Computed values

When gaseous AlCl(NiPr2) (name: chloro(diisopropylamido)aluminium) is calculated with binary-encounter-Bethe (BEB) theory on G0W0 levels//ωB97X-D3(BJ) (remark: not checked against measurements), the total electron-impact ionization cross section at 70 eV is 26.7 Å², the total electron-impact ionization cross section at 100 eV is 25.6 Å², the total electron-impact ionization cross section at 200 eV is 19.9 Å², the total electron-impact ionization cross section at 500 eV is 11.5 Å² and the total electron-impact ionization cross section at 1000 eV is 6.89 Å². When Cd on Ga's site next to O on P's site in zinc-blende GaP (F-43m) (charge -1, spin 1/2, about C3v symmetry, nucleus: Ga with 4 P at 2.36 to 2.37 Å, 3.99 Å from the atom with the most spin, mean of 3 alike) is calculated with DD-PBE0 on HSE06 geometries (remark: this charge is never the stable one; probably depends on the cell's size; rough, as it's sensitive to the k-mesh; the isotropic part lacks core polarization), the isotropic ⁶⁹Ga hyperfine coupling a is 32.0 MHz and the axial ⁶⁹Ga hyperfine coupling b (A∥ = a + 2b) is 1.40 MHz. When a Ge atom (bonded to 1 F at 1.77 Å, 1 O at 1.89 Å and 2 Ge at 2.45 to 2.54 Å; bonded to the added F; 0.1 Å into the amorphous Al2O3 from the interface) at a Ge dangling bond (backed by three Ge) with added F (charge 0; 0.4 Å into the amorphous Al2O3 from the interface) in a stack of Ge(001) with an overlayer of Al2O3 is calculated with r2SCAN ΔSCF on HSE06 geometries (remark: atoms' shifts narrowly missed their lab check; one small model of the interface; the defect has rebonded away from its first site), the core-level Ge 2p binding-energy shift (relative to the same atom without the defect) is 0.75 eV. We ran RPBE//rev-vdW-DF2 on SiCl3 at Ni-terminated Ni2Si(100) (δ phase, b < a < c axis convention) precovered by 1.9 PF3 per nm² (surface cell area 1.05 nm²) (remark: the same calculation in rev-vdW-DF2 missed its lab check on clean surfaces) and found that its formation energy (against HCl(g), SiH4(g) and H2(g)) is -2.55 eV and its change in adsorption energy from the clean surface (positive if weaker) is 0.25 eV. We ran DFT-r2SCAN on Cu (Fm-3m) ((111)[1-10] shear loading, all other σij = 0) and found that its strain energy (at 17.5% shear strain) is 26.6 meV/atom. We ran DFT-PBEsol on the band of the antisymmetric deformation of CH3 bonded to three Mo (2 modes per cell) at the reacting site before the step Me* + H* → CH4 (earlier: CH4 dissociates at a bond to H) on bare Mo(110) (1.1 nm² cell) (remark: such values missed their lab check in r2SCAN+rVV10) and found that its harmonic wavenumber (intensity-weighted mean) is 1234 cm-1. We ran RPBE//r2SCAN+rVV10 on the reaction InCl3(g) → InCl2* + Cl* (dissociative adsorption) at the two atoms of one dimer (bare Si and bare Si) on Cl-terminated Si(001)-(2×1) except at the reaction site (2.36 nm² surface cell) (remark: not checked against measurements) and found that its reaction energy (from the separated reactants to the product) is -1.73 eV. When the reaction Al-O + HF → Al-F + H-O of one molecule with one Al-O bond in LaAlO3 in non-crystalline form (at one 1.78 Å bond picked for a low transition state, with the attacked Al bonded to 4 O, and the leaving O to 3 Al and 1 La at angles of 91°, 92° and 175° to the bond, in the product) is calculated with r2SCAN+rVV10 (remark: a learned potential made the glass; other bonds change too; the molecule falls apart with no barrier; the attacked bond doesn't fully break), the distance from the attacked Al to the leaving O is 1.97 Å, the distance from the attacked Al to the molecule's F is 1.81 Å, the distance from the molecule's F to the transferred H is 1.92 Å and the distance from the leaving O to the transferred H is 0.98 Å. When Re impurity in titanium silicide TiSi2 (Cmcm) (chemical potentials bounded by the elemental phases or spontaneous vacancy formation, competing compounds not considered) is calculated with DFT-r2SCAN (remark: not checked against measurements), the equilibrium activation energy of diffusion as an interstitial, from its most stable site (Ti-rich) is 5.24 eV and the equilibrium activation energy of diffusion as an interstitial, from its most stable site (Si-rich) is 5.06 eV. We ran G0W0@ωB97X-D3(BJ)//ωB97X-D3(BJ) on gaseous MoF(OH) (name: fluoro(hydroxo)molybdenum) (remark: not checked against measurements) and found that its binding energy of occupied level 1 (counted from the highest, with levels of like energy grouped) is 8.4 eV, its binding energy of occupied level 2 (counted from the highest, with levels of like energy grouped) is 8.6 eV, its binding energy of occupied level 3 (counted from the highest, with levels of like energy grouped) is 9.6 eV, its binding energy of occupied level 4 (counted from the highest, with levels of like energy grouped) is 12.2 eV, its binding energy of occupied level 5 (counted from the highest, with levels of like energy grouped) is 12.4 eV and its binding energy of occupied level 6 (counted from the highest, with levels of like energy grouped) is 12.9 eV. When the gas-phase dissociative ionization e⁻ + La(NH2)(OiPr)2 → La(OiPr)2 + NH2⁺ + 2 e⁻ is calculated with r2SCAN-D4//ωB97X-D3(BJ) (remark: not checked against measurements), the thermochemical threshold energy at 0 K is 14.69 eV. We ran r2SCAN+rVV10//rev-vdW-DF2 on SiH2Cl2 adsorbed on Si-terminated MnP-type RhSi(011) (axes b < a < c) precovered with 4.4 CH2CHCH2 per nm² (surface cell area 1.58 nm²) (remark: the same calculation in rev-vdW-DF2 missed its lab check on clean surfaces) and found that its adsorption energy (negative if bound) is -0.38 eV. We ran LDA on r2SCAN+rVV10 geometries on a short-circuited metal-ferroelectric-metal capacitor with (001)-oriented Pca21 ZrO2 and RhAl(110) electrodes (single-domain film of 8 cation layers, sharp interfaces, RhAl (CsCl structure) strained to the film lattice, P relative to cubic fluorite) (remark: not checked against measurements) and found that its out-of-plane electric field in the film (negative if it opposes the polarization) is 2.8 MV/cm. When the reaction N-Zr(NH2)(NMe2)2* + NH3 → N-Zr(NH2)2(NMe2)* + HNMe2 (co-reactant's ligand exchange; following N-H* + Zr(NMe2)4 → N-Zr(NMe2)3* + HNMe2 and then N-Zr(NMe2)3* + NH3 → N-Zr(NH2)(NMe2)2* + HNMe2; the grafted Zr is bonded to one NH and one NH2 of the surface) on β-Si3N4(0001) functionalized with 6.0 NH2 and 6.0 NH per square nanometer (1.50 nm² supercell) is calculated with r2SCAN+rVV10, the zero-point correction to the activation barrier (from the adsorbed state) is -0.16 eV, the zero-point correction to the transition-state energy (relative to the separated reactants) is -0.05 eV and the zero-point correction to the reaction energy (from the separated reactants to the separated products) is 0.07 eV. We ran r2SCAN+rVV10 on a single Cu atom adsorbed on Ti(0001) at a biaxial strain of −3% (remark: this method missed its lab check on metal adatoms; the clean slab's structure differs between functionals) and found that its adsorption energy from the free atom (negative if bound) is -3.713 eV. We ran r2SCAN ΔSCF on r2SCAN+rVV10 geometries on a surface O atom (bonded to Zn, and to Si of the adsorbate; accepting an H bond from O; 0.6 Å above the adsorbate-free surface's top heavy atom) beside reacted trisilylamine (split into H8NSi3 (on O and Zn) and H (on Zn)) on (0001) face of wurtzite-structure ZnO after hydroxylation, carrying 5.6 OH bridges per nm² (adsorption density 0.92 nm⁻²) (remark: its lab check passed, but had no case like this; the slab has an unscreened polarization field; the slab's own field lowers the top's lines by roughly 0.2 eV against the substrate's; other products may be lower) and found that its core-level O 1s binding energy (from the vacuum level of the adsorbate-free surface, calibrated to one measured line) is 533.84 eV, its core-level O 1s binding-energy shift (relative to the substrate's own line) is 0.56 eV and its initial-state part of the O 1s shift (relative to the substrate's own line) is -0.33 eV.